- Rb2YBiTe4 (P2/m): r2SCAN+rVV10 electrons per atom (filled shells, Te 5s) 1.8, band centre from the valence band top (filled shells, Te 5s) -9.81 eV, electrons per atom (filled shells, Te 5p) 4.8, band centre from the valence band top (filled shells, Te 5p) -1.31 eV
- monoclinic SeBr2Cl3F6 (C2/m): r2SCAN+rVV10 electrons per atom (filled shells, Se 4p) 1.1, band centre from the Fermi level (filled shells, Se 4p) -9.78 eV, electrons per atom (filled shells, Br 4p) 4.6, band centre from the Fermi level (filled shells, Br 4p) -3.11 eV, electrons per atom (filled shells, Cl 3p) 5.1, band centre from the Fermi level (filled shells, Cl 3p) -2.56 eV
- monoclinic intermetallic Mg13Ir (C2/m): DFT-r2SCAN electrons per atom (filled shells, Ir 5d) 8.7, band centre from the Fermi level (filled shells, Ir 5d) -2.55 eV
- CaMg2Au2Zn2 (R-3m): DFT-r2SCAN electrons per atom (filled shells, Au 5d) 9.8, band centre from the Fermi level (filled shells, Au 5d) -5.09 eV, electrons per atom (filled shells, Zn 3d) 10, band centre from the Fermi level (filled shells, Zn 3d) -7.48 eV
- orthorhombic AlPSe4 (P222): r2SCAN+rVV10 electrons per atom (filled shells, Al 3p) 1.7, electrons per atom (filled shells, P 3p) 2.9, electrons per atom (filled shells, Se 4p) 4.4, band centre from the valence band top (filled shells, Se 4p) -2.46 eV
- Rb2SiTeSe2 (C2/m): r2SCAN+rVV10 electrons per atom (filled shells, Rb 4p) 6.0, band centre from the valence band top (filled shells, Rb 4p) -10.77 eV, electrons per atom (filled shells, Si 3p) 2.3, electrons per atom (filled shells, Te 5s) 1.8, band centre from the valence band top (filled shells, Te 5s) -9.84 eV, electrons per atom (filled shells, Te 5p) 4.8
- tetragonal intermetallic U2Rh2In (P4/mbm): DFT-r2SCAN electrons per atom (filled shells, In 5s) 1.0, band centre from the Fermi level (filled shells, In 5s) -5.76 eV, electrons per atom (filled shells, In 5p) 1.9, band centre from the Fermi level (filled shells, In 5p) -2.39 eV
- Mg3CuAg2In3 (P-62m): DFT-r2SCAN electrons per atom (filled shells, In 5p) 2.9, band centre from the Fermi level (filled shells, In 5p) -3.12 eV
- K2AgIrBr6 (R-3): r2SCAN+rVV10 electrons per atom (filled shells, K 3p) 6.0, band centre from the valence band top (filled shells, K 3p) -12.93 eV, electrons per atom (filled shells, Ag 4d) 9.9, band centre from the valence band top (filled shells, Ag 4d) -3.04 eV, electrons per atom (filled shells, Ir 5d) 7.6, band centre from the valence band top (filled shells, Ir 5d) -2.00 eV
- Nb4C3S (P63/mmc): DFT-r2SCAN electrons per atom (filled shells, Nb 4d) 4.0, band centre from the Fermi level (filled shells, Nb 4d) -4.33 eV, electrons per atom (filled shells, C 2p) 3.2, band centre from the Fermi level (filled shells, C 2p) -4.69 eV, electrons per atom (filled shells, S 3p) 4.5, band centre from the Fermi level (filled shells, S 3p) -5.73 eV
- La4IrPt (C2/c): DFT-r2SCAN electrons per atom (filled shells, Pt 5d) 8.8, band centre from the Fermi level (filled shells, Pt 5d) -3.76 eV
- monoclinic C13H9NO2 (P21): r2SCAN+rVV10 electrons per atom (filled shells, N 2p) 4.1, band centre from the valence band top (filled shells, N 2p) -5.63 eV
- tetragonal silver copper gallium telluride AgCu2GaTe4 (I-42m): r2SCAN+rVV10 electrons per atom (filled shells, Ag 4d) 9.8, band centre from the Fermi level (filled shells, Ag 4d) -4.27 eV, electrons per atom (filled shells, Cu 3d) 9.7, band centre from the Fermi level (filled shells, Cu 3d) -2.57 eV, electrons per atom (filled shells, Ga 4s) 1.2, band centre from the Fermi level (filled shells, Ga 4s) -7.08 eV
- VWMo (I4mm): DFT-r2SCAN electrons per atom (filled shells, V 3d) 3.9, band centre from the Fermi level (filled shells, V 3d) -1.78 eV, electrons per atom (filled shells, W 5d) 4.9, band centre from the Fermi level (filled shells, W 5d) -2.52 eV, electrons per atom (filled shells, Mo 4d) 5.3, band centre from the Fermi level (filled shells, Mo 4d) -2.46 eV
- tetragonal lanthanum rhodium iridium arsenide La2Rh3IrAs4 (P-4m2): DFT-r2SCAN electrons per atom (filled shells, Ir 5d) 7.9, band centre from the Fermi level (filled shells, Ir 5d) -3.04 eV, electrons per atom (filled shells, As 4s) 1.5, band centre from the Fermi level (filled shells, As 4s) -11.99 eV, electrons per atom (filled shells, As 4p) 3.4, band centre from the Fermi level (filled shells, As 4p) -4.39 eV
- cubic intermetallic Fe7Zn (Fm-3m): DFT-r2SCAN electrons per atom (filled shells, Fe 3d) 6.8, band centre from the Fermi level (filled shells, Fe 3d) -2.67 eV, electrons per atom (filled shells, Zn 3d) 9.9, band centre from the Fermi level (filled shells, Zn 3d) -7.50 eV
- tetragonal intermetallic CaNiRhGa2 (I-4m2): DFT-r2SCAN electrons per atom (filled shells, Ni 3d) 8.9, band centre from the Fermi level (filled shells, Ni 3d) -1.75 eV, electrons per atom (filled shells, Rh 4d) 8.5, band centre from the Fermi level (filled shells, Rh 4d) -2.59 eV, electrons per atom (filled shells, Ga 4s) 1.3, band centre from the Fermi level (filled shells, Ga 4s) -6.75 eV
- monoclinic C6H10BaNiO11 (Cc): r2SCAN+U+rVV10 electrons per atom (filled shells, Ba 5p) 6.0, band centre from the valence band top (filled shells, Ba 5p) -10.34 eV, electrons per atom (filled shells, Ni 3d) 8.2, band centre from the valence band top (filled shells, Ni 3d) -2.03 eV, electrons per atom (filled shells, H 1s) 0.5, band centre from the valence band top (filled shells, H 1s) -5.98 eV
- Co2SiO4 (Pnma): r2SCAN+U electrons per atom (filled shells, Co 3d) 7.2, band centre from the valence band top (filled shells, Co 3d) -2.76 eV, electrons per atom (filled shells, Si 3p) 0.9, band centre from the valence band top (filled shells, Si 3p) -5.50 eV, electrons per atom (filled shells, O 2p) 5.2, band centre from the valence band top (filled shells, O 2p) -3.98 eV
- triclinic sodium bismuth gold chloride Na2BiAuCl6 (P1): r2SCAN+rVV10 electrons per atom (filled shells, Bi 6s) 2.0, band centre from the valence band top (filled shells, Bi 6s) -9.35 eV, electrons per atom (filled shells, Bi 6p) 1.8, electrons per atom (filled shells, Au 5d) 9.6, band centre from the valence band top (filled shells, Au 5d) -1.58 eV, electrons per atom (filled shells, Cl 3p) 5.5
- monoclinic intermetallic TaPt3 (P21/m): DFT-r2SCAN electrons per atom (filled shells, Ta 5d) 3.8, band centre from the Fermi level (filled shells, Ta 5d) -3.81 eV, electrons per atom (filled shells, Pt 5d) 8.9, band centre from the Fermi level (filled shells, Pt 5d) -4.00 eV
- C12H10BiBr3N2 (P-1): r2SCAN+rVV10 electrons per atom (filled shells, Bi 6s) 2.0, band centre from the valence band top (filled shells, Bi 6s) -9.09 eV, electrons per atom (filled shells, Bi 6p) 1.7, band centre from the valence band top (filled shells, Bi 6p) -2.95 eV, electrons per atom (filled shells, Br 4p) 5.5, band centre from the valence band top (filled shells, Br 4p) -1.30 eV
- monoclinic CeI2Br6 (C2/c): r2SCAN+rVV10 electrons per atom (filled shells, Ce 5d) 2.0, electrons per atom (filled shells, Ce 4f) 1.0, band centre from the valence band top (filled shells, Ce 4f) -1.73 eV, electrons per atom (filled shells, I 5p) 4.8, band centre from the valence band top (filled shells, I 5p) -1.60 eV, electrons per atom (filled shells, Br 4p) 5.2
- monoclinic ytterbium zinc osmium oxide Yb2ZnOsO6 (C2/m): DFT-r2SCAN electrons per atom (filled shells, Os 5d) 5.4, band centre from the Fermi level (filled shells, Os 5d) -5.24 eV, electrons per atom (filled shells, O 2p) 5.0, band centre from the Fermi level (filled shells, O 2p) -4.88 eV
- trigonal barium calcium vanadium fluoride BaCaVF6 (P-31c): r2SCAN+U electrons per atom (filled shells, Ba 5p) 5.9, band centre from the valence band top (filled shells, Ba 5p) -13.25 eV, electrons per atom (filled shells, V 3d) 3.4, band centre from the valence band top (filled shells, V 3d) -0.76 eV, electrons per atom (filled shells, F 2p) 5.7, band centre from the valence band top (filled shells, F 2p) -6.00 eV
- monoclinic rubidium strontium protactinium oxide Rb3Sr2PaO6 (C2/m): DFT-r2SCAN electrons per atom (filled shells, O 2p) 5.1, band centre from the valence band top (filled shells, O 2p) -1.12 eV
- orthorhombic Zr3Ir2CuZn2Al (Amm2): DFT-r2SCAN electrons per atom (filled shells, Zr 4d) 3.2, band centre from the Fermi level (filled shells, Zr 4d) -2.56 eV, electrons per atom (filled shells, Ir 5d) 8.0, band centre from the Fermi level (filled shells, Ir 5d) -3.17 eV, electrons per atom (filled shells, Cu 3d) 9.7, band centre from the Fermi level (filled shells, Cu 3d) -3.51 eV
- hexagonal intermetallic Ti2Ta3Ru (P63/mmc): DFT-r2SCAN electrons per atom (filled shells, Ti 3d) 2.7, band centre from the Fermi level (filled shells, Ti 3d) -1.12 eV, electrons per atom (filled shells, Ta 5d) 4.1, band centre from the Fermi level (filled shells, Ta 5d) -2.05 eV, electrons per atom (filled shells, Ru 4d) 7.3, band centre from the Fermi level (filled shells, Ru 4d) -3.11 eV
- Na6I5Br (C2/m): r2SCAN+rVV10 electrons per atom (filled shells, I 5p) 5.7, band centre from the valence band top (filled shells, I 5p) -0.98 eV, electrons per atom (filled shells, Br 4p) 5.7, band centre from the valence band top (filled shells, Br 4p) -1.63 eV
- ZnGaON (Pmc21): DFT-r2SCAN electrons per atom (filled shells, O 2p) 5.1, band centre from the valence band top (filled shells, O 2p) -4.50 eV, electrons per atom (filled shells, N 2p) 4.6, band centre from the valence band top (filled shells, N 2p) -2.93 eV
- tetragonal tantalum tungsten oxide Ta2WO6 (P42/mnm): r2SCAN+U electrons per atom (filled shells, Ta 5d) 2.4, band centre from the valence band top (filled shells, Ta 5d) -6.16 eV, electrons per atom (filled shells, W 5d) 4.2, band centre from the valence band top (filled shells, W 5d) -2.87 eV, electrons per atom (filled shells, O 2p) 4.9, band centre from the valence band top (filled shells, O 2p) -5.46 eV
- monoclinic tantalum telluride TaTe3 (P21/m): r2SCAN+rVV10 electrons per atom (filled shells, Ta 5d) 4.0, band centre from the Fermi level (filled shells, Ta 5d) -3.25 eV, electrons per atom (filled shells, Te 5s) 1.8, band centre from the Fermi level (filled shells, Te 5s) -11.98 eV, electrons per atom (filled shells, Te 5p) 4.2, band centre from the Fermi level (filled shells, Te 5p) -3.76 eV